Computed values

The etch step (*O)SiF3 + HF(g) → *OH + SiF4(g) (HF breaking the last Si-O back bond; once the site has reacted with 2 HF) on α-cristobalite SiO2(101) with 4.9 NH2 per nm² (1.63 nm² cell) was studied in r²SCAN+rVV10 (remark: this method missed its lab check on barriers; the surface is metastable, as it has a lower form), where its activation barrier (from the adsorbed state) equals 1.16 eV, its transition-state energy (relative to the separated reactants) equals 0.35 eV and its reverse barrier (from the adsorbed products) equals 0.69 eV.
The etch step (*Si)2(*SiH)Si(NH2) + HBr(g) → (*Si)2(*SiH)SiBr + NH3(g) (HBr replacing NH2) on Si(100)-2×1 with each dimer capped by one NH2 and one H and all NH2 aligned along one side of the row (cell area 1.18 nm²) was studied in HSE06-D3(BJ)//r²SCAN+rVV10 with a ωB97M-V cluster correction (remark: r2SCAN+rVV10 missed its lab check on barriers; a higher saddle may lie on the way; a lower path may exist; the saddle covers only a later part of the step), where its activation barrier (from the adsorbed state) equals 0.45 eV and its transition-state energy (relative to the separated reactants) equals -0.57 eV.
Within RPBE//r²SCAN+rVV10, the reaction N-H* + AlMeCl2 → N-AlCl2* + CH4 (first ligand exchange) on β-Si3N4(0001) (NH2: 6.0/nm², NH: 6.0/nm²) (cell area 1.50 nm²) (remark: r2SCAN+rVV10 missed its lab check on barriers) is found to have an activation barrier (from the adsorbed state) of 1.52 eV, a transition-state energy (relative to the separated reactants) of 0.49 eV and a reverse barrier (from the adsorbed products) of 1.15 eV.
Within RPBE//r²SCAN+rVV10, the etch step Br2(g) → Br (on a further Ge and a further Ge) + Br (on a further H), with the surface's Ge-Ge and Ge-H parted, which frees HBr (the first reaction of Br2 near the Ge-Ge back bond of (*Ge)GeBr3; once the site has reacted with 2 HBr) on Ge(111) with one H bonded to every outermost Ge atom (1.25 nm² supercell) (remark: r2SCAN+rVV10 missed its lab check on barriers; a lower path may exist; another bond may react more easily; the saddle may be that of another motion) is found to have an activation barrier (from the adsorbed state) of 1.13 eV, a transition-state energy (relative to the separated reactants) of 1.25 eV, a reverse barrier of 0.42 eV and an overall barrier (largest rise from any state to a later one) of 1.25 eV.